Calculated properties

When an O atom (neighbours Zn at 1.87 Å (which has 4 O), Zn at 1.94 Å (5 O), Zn at 2.01 Å (5 O), Ga at 2.06 Å (4 O); 3.72 Å from the defect) at interstitial H (charge -1; as H on metal; nearest metals Ga at 1.7 Å, In at 2.3 Å, Ga at 2.5 Å, Ga at 2.6 Å and Zn at 3.1 Å) in amorphous InGaZnO4 (cooled at 270 K/ps) is calculated with HSE06 on r2SCAN geometries (remark: such values missed their lab check; a learned potential made the glass; usually not the lowest form at this charge), the ¹⁷O quadrupole coupling constant (C_Q) is -1.92 MHz and the EFG asymmetry parameter η is 0.35.
When the adsorbed product of the step Hf-O-H* + Zr(NMe2)4 → Hf-O-Zr(NMe2)3* + HNMe2 (earlier: HfCl4 binds at O-H and loses Cl as HCl, then H2O replaces the grafted group's Cl with OH, releasing HCl (three times)) on OH-terminated α-cristobalite SiO₂(101) bearing 4.9 single Si–OH groups per square nanometer (adsorbed at an areal density of 0.61/nm²) is calculated with r2SCAN on r2SCAN+rVV10 geometries (remark: the product may have lower forms), the E_vac(with adsorbate) − E_vac(without adsorbate) is -0.66 eV.